Simulation summary

Task: estimate the DFT (LDA) result for intermetallic CrRu2(10-10) (space group No. 194) (10.7 Å thick).
Answer: E_vac − EF 4.26 eV

Q: What does DFT-PBEsol give for a (010)-oriented film of VNi2Ge (vanadium nickel germanide) (≈8-Å-thick layer, indices in the ordered crystal's lattice basis)?
A: The E_vac − EF is 4.65 eV.

Task: estimate the DFT (LDA) result for a two-dimensional (2D) nanosheet of Si2Se (space group No. 63) (1 ML).
Answer: E_vac − EF 4.86 eV

Task: estimate the mBEEF result for a two-dimensional (2D) nanosheet of SnMoSe4 (tin molybdenum selenide) (space group No. 8) (thickness of 2 layers).
Answer: E_vac − EF 5.72 eV